| compound | symmetry | case | theory | remark | result |
|---|---|---|---|---|---|
| Sb2 Ti5 Zn1 | I4/mcm | (101) face, 11.4-Å-thick slab | r2SCAN | - | vacuum work function 3.76 eV |
| In1 S2 Sc1 | R-3m | (11-20) face, 7.4-Å-thick slab | HSE06 | - | CBM depth below vacuum 3.38 eV |
| Ga2Al6N4SbAs3 | Cm | - | PBEsol | - | volume 16.4 Å^3/atom |
| Ba8 Ga2 Zn1 | C2/m | - | PBEsol | - | B0 15 GPa |
| Ca1 Cd2 P3 Sr1 | Cm | - | HSE06 | - | volume 23.5 Å^3/atom |
| Ba2 Hg1 P1 Sb1 | P21/m | (100) face, 7.6-Å-thick slab | LDA | - | CBM depth below vacuum 2.79 eV |
| Po1 Zr1 | P63/mmc | (10-10) face, 13.0-Å-thick slab | PBEsol | - | electronic density of states near the Fermi level (within about 0.2 eV) 0.553 states/eV per atom |
| Cl1 P1 S2 Zn4 | I4/mmm | - | SevenNet-0 (machine-learned potential) | - | volume 18.3 Å^3/atom |
| Ca1 Pb4 S5 | I4/m | neutral Pb_i, 30 atoms/cell | HSE06 | - | calculated largest Eg near the Fermi energy 0.667 eV; calculated energy separation between the highest filled and lowest empty states 0.667 eV |
| CaCuF5 | C2/c | O substituting for F (site 1 of 3), 5% O | r2SCAN | not the ground state | unit-cell edge length a 8.917 Å; b-axis length 6.419 Å; lattice parameter c 7.482 Å; average bond length at the dopant site (2 nearest neighbors) 1.926 Å; change in cell volume per atom 0.487 % |
| Co1 Ni5 Pd2 | Immm | (001) face, 22.5-Å-thick slab | r2SCAN+rVV10 | doubtful: it includes the strain energy of another functional's geometry | E_surf 2.51 J/m2 |
| Ca1 In1 Pd1 | P31m | - | PBEsol | - | electronic density of states near the Fermi level (within about 0.4 eV) 0.500 states/eV per atom |
| Na1 O8 Rb3 Ru2 | P-3m1 | neutral V_Rb (6-fold site), 42 atoms/cell | N12 | - | net μ_spin per cell 11 Bohr magnetons; largest atomic spin magnetic moment 0.913 Bohr magnetons |
| Mo2 N4 Ti1 V1 | P-6m2 | (11-20) face, 5.6-Å-thick slab | PET-OMat-S (machine-learned potential) | - | E_surf 2.17 J/m2 |
| Cu1 S1 Sc1 Se1 | C2/m | (100) face, 6.2-Å-thick slab | r2SCAN+D3(BJ) | - | IP 4.79 eV |
| Li2AlGaSe4 | P-42m | - | HSE06 | - | ΔH_mix relative to LiGaSe2 (P-4m2) and LiAlSe2 (P-4m2) 0.585 meV atom⁻¹ |
| Ca2 O3 Zn1 | Cmc21 | (100) face, 11.2-Å-thick slab | SevenNet-l3i5+D3(BJ) (machine-learned potential) | - | E_surf 0.96 J/m2 |
| La3 Sb5 Ti1 | P63/mcm | Ga_Sb (8-fold site), 1 out of 20 | optPBE-vdW | - | electronic density of states near the Fermi level (within about 0.4 eV) 0.451 states/eV per atom |
| Pt2S2SeTe | P3m1 | Sb substituting for Te (site 2 of 2), 1 in 6 | HSE06+D3(BJ) | doubtful: it relaxed to a cell whose proportions differ from the given one's by over 8% | ΔE_sub -0.19 eV |
| Zr3TaS8 | R-3m | sheet, 1 layer | PBEsol | - | vacuum work function 5.40 eV |
| Au4 Ga3 In1 Sr2 | P-4m2 | neutral V_Au (site 1 of 3), relative to the pure elements, supercell of 30 atoms | PBEsol | - | energy of formation 1.21 eV |
| TiMnO4 | I-4m2 | - | PBEsol+DMFT | - | largest lasting magnetic moment of any d shell in the paramagnetic regime 2.933 Bohr magnetons; max. instantaneous d moment 3.139 Bohr magnetons |
| Cu3 Fe1 O6 | Cmmm | F_O (4-fold site), 1 out of 18 | BEEF-vdW | not the ground state; doubtful | electronic density of states near the Fermi level (within about 0.4 eV) 0.515 states/eV per atom; spin polarization P close to the Fermi level 21.71 %; net μ_spin per cell 8.021 Bohr magnetons; largest atomic spin magnetic moment 3.778 Bohr magnetons |
| Pd2AsSe | P21/c | (001) surface, 8.5 Å film | MACE-MPA-0 (machine-learned potential) | - | E_surf 0.69 J/m2 |
| H2Cd2O3 | P-3m1 | sheet, 2 layers | GW (G0W0 from PBE) | - | calculated lowest direct bandgap 2.190 eV |
| Cu2 Ge2 U1 | I4/mmm | - | CHGNet 0.3.0 (machine-learned potential) | - | volume 16.9 Å^3/atom |
| Sc5ZrRh6 | Cmmm | - | PBEsol | - | B0 156 GPa |
| As5 Ga8 P2 Sb1 | Pm | Si_Ga (site 5 of 8), 1 out of 16 | r2SCAN | doubtful | ΔE_sub 1.50 eV |
| Ge1 Hf2 N1 | P63/mmc | (11-20) face, 8.0-Å-thick slab | HSE06 | - | electronic density of states near the Fermi level (within about 0.2 eV) 0.329 states/eV per atom |
| Cu2 Ru1 Ta1 | I4/mmm | Ni_Ru, 1 out of 9 | r2SCAN | - | ΔE_sub 0.44 eV |
| CoCu6 | R-3m | Ag substituting for Cu (site 1 of 3), 16.7% Ag | PBEsol | - | unit-cell edge length a 2.583 Å; lattice parameter c 43.87 Å; average bond length at the dopant site (12 nearest neighbors) 2.657 Å; change in cell volume per atom 8.079 % |
| Bi1 In1 Rh1 | F-43m | (110) face, 16.0-Å-thick slab | HSE06 | doubtful: it includes the strain energy of another functional's geometry | E_surf 0.79 J/m2 |